DFT results

crystal & space group & case & functional & remark & lowest optical phonon frequency at Γ (imaginary shown as negative) [cm⁻¹] \\
\hline
Ti$_3$Al (trititanium aluminide) & Fm$\bar{3}$m & - & LDA & - & 171.3 \\
GaSb$_{11}$ & Cm & - & PET-MAD-S 1.6 (machine-learned potential) & - & 32.04 \\
tetradymite-type Sb$_2$SeTe$_2$ & - & under biaxial strain of +1.5% in the (0001) plane & PBE+D3(BJ) & - & 49.04 \\
FeCrB$_4$ & P$\bar{6}$m2 & - & PBEsol & - & 271.3 \\
ordered Sn$_{0.5}$Ge$_{2.5}$N$_4$ & R$\bar{3}$m & - & PET-OMat-S+D3(BJ) (machine-learned potential) & - & 123.3 \\
Al$_2$Cu$_3$Ni$_3$ & P$\bar{4}$m2 & - & PET-OMat-S (machine-learned potential) & - & 145.3 \\
Al$_2$Mg & Fd$\bar{3}$m & under biaxial strain of +0.75% in the (001) plane & MEAM (force field) & - & 124.1 \\
Al$_2$NP & P3m1 & +1.2% uniaxial deformation along [1$\bar{1}$00] & PW91 & doubtful: the k-mesh, or the interpolation on it, may be too coarse & 147.5 \\
alpha-GeTe & R3m & +0.75% biaxial strain in the (0001) plane & PBEsol & - & 67.19 \\
spinel cadmium chromium sulfide & Fd$\bar{3}$m & under biaxial strain of -0.5% in the (001) plane & PET-OMat-S (machine-learned potential) & - & 86.75 \\
InLi & P4/mmm & - & revPBE & - & 296.7 \\
BN (boron nitride) & P$\bar{6}$m2 & - & r2SCAN+rVV10 & - & 54.96 \\